First-principles data

At the r2SCAN+rVV10 level, the band of the Si-O stretch of OH bonded to Si (mixed with the motion of the slab's own bonds; bend of OH bonded to Ge; 6 modes per cell) at the reacting site before the step Ge-O-H* + HfCl4 → Ge-O-HfCl3* + HCl (earlier: GeCl4 binds at O-H and loses Cl as HCl, then H2O replaces the grafted group's Cl with OH, releasing HCl (three times)) on OH-terminated α-cristobalite SiO2(101) with 4.9 single Si-OH groups per nm² (1.6 nm² supercell) shows a mean length of the stretching bonds of 1.628 Å, a Cartesian force constant between the bond's two atoms (along the bond) of 26.4 eV/Å² and a share of the named motion in the band of 60 %.